Simulation summary

Crystal & Symmetry & Case & Method & Remark & Result \\
\hline
quartz (silicon dioxide) & P3_221 & vacant Si site, charge -1, spin 1/2, about C1 symmetry, nucleus: O with 1 O at 1.44 Å and 1 Si at 1.64 Å, 2.62 Å from the atom with the most spin & DD-PBE0 on HSE06 geometries & this charge is never the stable one & isotropic ¹⁷O hyperfine coupling a -15.4 MHz; axial ¹⁷O hyperfine coupling b (A∥ = a + 2b) -4.65 MHz; quadrupole coupling eQVzz/h of ¹⁷O -16.4 MHz; net spin on the atom (in its Voronoi cell) 0.024 electrons \\
baddeleyite-type hafnium dioxide & - & Y substitutional on Hf neighboring a vacant O site, charge 0, spin 1/2, on the O site with 3 Hf at a mean 2.08 Å, about C1 symmetry, nucleus: O with 3 Hf at 2.10 to 2.26 Å and 1 Y at 2.29 Å, 4.5 Å from the atom with the most spin & DD-PBE0 on HSE06 geometries & - & isotropic ¹⁷O hyperfine coupling a -7.52 MHz; axial ¹⁷O hyperfine coupling b (A∥ = a + 2b) -3.19 MHz; quadrupole coupling eQVzz/h of ¹⁷O 1.70 MHz; net spin on the atom (in its Voronoi cell) 0.045 electrons \\
corundum (aluminium oxide) & - & N substitutional on O neighboring a N substitutional on O, charge -1, spin 1/2, about C1 symmetry, nucleus: O with 4 Al at 1.86 to 1.99 Å, 2.74 Å from the atom with the most spin & r2SCAN on HSE06 geometries & in a test radical the isotropic part was over 25% off the all-electron value & isotropic ¹⁷O hyperfine coupling a -11.6 MHz; axial ¹⁷O hyperfine coupling b (A∥ = a + 2b) -4.32 MHz \\
rutile stannic oxide & P4_2/mnm & Si substitutional on Sn, charge +1, spin 1/2, about C2v symmetry, nucleus: O with 1 Si at 2.13 Å and 2 Sn at 2.24 Å, with the most spin & r2SCAN on HSE06 geometries & in a test radical the isotropic part was over 25% off the all-electron value & isotropic ¹⁷O hyperfine coupling a -86.4 MHz; axial ¹⁷O hyperfine coupling b (A∥ = a + 2b) -107 MHz \\
indium gallium zinc oxide (InGaZnO4) & P2/m & N substitutional on O neighboring a Sn substitutional on Ga, Ga and Zn ordered in rows, charge +1, spin 1/2, on the O site with 2 Ga and 2 Zn at a mean 2.03 Å, about C1 symmetry, nucleus: O with 2 Ga at 1.88 to 2.23 Å and 2 Zn at 1.95 to 1.99 Å, 2.72 Å from the atom with the most spin & PBEsol on HSE06 geometries & - & isotropic ¹⁷O hyperfine coupling a -13.7 MHz; axial ¹⁷O hyperfine coupling b (A∥ = a + 2b) -10.3 MHz; quadrupole coupling eQVzz/h of ¹⁷O 3.09 MHz; net spin on the atom (in its Voronoi cell) 0.061 electrons \\